At the AM05 level, the (110) face of tantalum monoxide (TaO) (space group No. 221) (thickness t = 6.9 Å) shows a WF of 2.91 eV.